PET-OMat-S (machine-learned potential) predicts that a V_{Te} (q = 0) center (site 1 of 3) in Cd₅Se₃Te₃Zn [P3m1, trigonal] (36-site supercell, all Δμ = 0 relative to the elemental phases) has an energy of formation of 2.21 eV. WC gives a Vac_{Cl} (q = 0) center in Cl₆CsInV [P312, trigonal] (27-site supercell, all Δμ = 0 relative to the elemental phases) (remark: not the ground state) an energy of formation of 2.69 eV. LAK predicts that a V_{Ga} (q = 0) center (site 4 of 4) in AlBGa₄P₆ [P3m1, trigonal] (48-site supercell, all Δμ = 0 relative to the elemental phases) (remark: doubtful: it includes the strain energy of another functional's geometry) has an energy of formation of 4.69 eV. r2SCAN+rVV10 gives an Oᵢ (q = 0) center in ordered InP₀.₆₂₅Sb₀.₃₇₅ [Pm, monoclinic] (32-site supercell, all Δμ = 0 relative to the elemental phases) an energy of formation of -1.85 eV. DFT-r2SCAN gives a V_{S} (q = 0) center (site 2 of 3) in Cd₂Pb₃S₅ [C2/m, monoclinic] (30-site supercell, all Δμ = 0 relative to the elemental phases) an energy of formation of 2.61 eV. DFT-r2SCAN predicts that a V_{Ir} (q = 0) center (site 2 of 2) in Al₂CoCuIr₂Ti₂ [P-4m2, tetragonal] (32-site supercell, all Δμ = 0 relative to the elemental phases) has an energy of formation of 3.14 eV. DFT-PBEsol gives a neutral Pb vacancy (site 4 of 6) in Pb6SSe2Te3 [P3m1] (36-atom cell, from the pure elements) an energy of formation of 1.99 eV. DFT-PBEsol gives a V_{Ag} (q = 0) center in AgPt₂Se₄ [P2/m, monoclinic] (28-site supercell, all Δμ = 0 relative to the elemental phases) an energy of formation of 0.74 eV. DFT-HSE06 predicts that a V_{Pt} (q = 0) center (3-fold site) in Ca₃Pt₄Si₂ [C2/m, monoclinic] (27-site supercell, all Δμ = 0 relative to the elemental phases) (remark: doubtful: it includes the strain energy of another functional's geometry) has an energy of formation of 2.41 eV. DFT-PBEsol gives a V_{In} (q = 0) center (next to 3 Gd and 6 Mg) in GdInMg [P-62m, hexagonal] (27-site supercell, all Δμ = 0 relative to the elemental phases) an energy of formation of 2.24 eV. DFT-PBEsol gives a neutral Ge-on-Ir antisite (site 2 of 3) in Y2Ir4GeSi3 [P-4m2] (30-atom cell, from the pure elements) an energy of formation of 2.15 eV. SevenNet-0 (machine-learned potential) predicts that a Fe_{Co} (q = 0) center (next to 4 Co, 2 Fe, 2 Mn and 4 Ni) in Co₃Fe₂MnNi₆ [P2/m, monoclinic] (24-site supercell, all Δμ = 0 relative to the elemental phases) has an energy of formation of 0.03 eV. DFT-PBEsol predicts that a P_{As} (q = 0) center (site 4 of 4) in As₄In₇PSb₂ [P1, triclinic] (28-site supercell, all Δμ = 0 relative to the elemental phases) has an energy of formation of 0.04 eV. DFT-HSE06 predicts that a V_{Sn} (q = 0) center (site 1 of 2) in Co₂La₉Sn₃ [P-3m1, trigonal] (28-site supercell, all Δμ = 0 relative to the elemental phases) (remark: doubtful: it includes the strain energy of another functional's geometry) has an energy of formation of 3.86 eV. DFT-PBEsol predicts that a Hᵢ (q = 0) center in AgAuPdSc [I-4m2, tetragonal] (32-site supercell, all Δμ = 0 relative to the elemental phases) has an energy of formation of 0.00 eV. DFT-HSE06 predicts that a Cu_{Pd} (q = 0) center (site 2 of 5) in CuPd₁₂Sn₃ [P4/mmm, tetragonal] (32-site supercell, all Δμ = 0 relative to the elemental phases) (remark: doubtful: it includes the strain energy of another functional's geometry) has an energy of formation of 0.32 eV. DFT-r2SCAN gives a V_{Al} (q = 0) center (site 4 of 4) in Al₄GaInSb₆ [P1, triclinic] (24-site supercell, all Δμ = 0 relative to the elemental phases) (remark: doubtful) an energy of formation of 2.73 eV. HSE06+D3(BJ) predicts that a Te_{Sb} (q = 0) center in ISbTe [C2/m, monoclinic] (36-site supercell, all Δμ = 0 relative to the elemental phases) (remark: doubtful: it includes the strain energy of another functional's geometry) has an energy of formation of 1.09 eV. GAM predicts that a V_{Ni} (q = 0) center in HMnNiO₃ [Cmc2₁, orthorhombic] (24-site supercell, all Δμ = 0 relative to the elemental phases) (remark: doubtful: it includes the strain energy of another functional's geometry) has an energy of formation of 1.20 eV. DFT-PBEsol predicts that a Hᵢ (q = 0) center in ordered Rb₀.₅Na₀.₅TaO₃ [P4/mmm, tetragonal] (30-site supercell, all Δμ = 0 relative to the elemental phases) has an energy of formation of 0.81 eV. vdW-DF3-opt1 predicts that a V_{Zn} (q = 0) center (site 1 of 4) in ordered Sr₀.₂₅Ca₀.₇₅Zn₂ [P3m1, trigonal] (36-site supercell, all Δμ = 0 relative to the elemental phases) (remark: doubtful: it includes the strain energy of another functional's geometry) has an energy of formation of 1.53 eV. DFT-r2SCAN gives a neutral Mo vacancy in NbMoCo4 [P-6m2] (36-atom cell, from the pure elements) (remark: doubtful: the cells may be in different spin or electronic states, so their differences needn't come from the stated change) an energy of formation of -1.95 eV. DFT-PBEsol predicts that a V_{P} (q = 0) center (site 2 of 2) in ordered In₀.₂Ga₀.₈P₀.₆As₀.₄ [I-4m2, tetragonal] (30-site supercell, all Δμ = 0 relative to the elemental phases) has an energy of formation of 3.45 eV. DFT-HSE06 gives a Ge_{Ti} (q = 0) center (15-fold site) in GeNTi₃ [Cmcm, orthorhombic] (30-site supercell, all Δμ = 0 relative to the elemental phases) (remark: doubtful: it includes the strain energy of another functional's geometry) an energy of formation of 4.03 eV.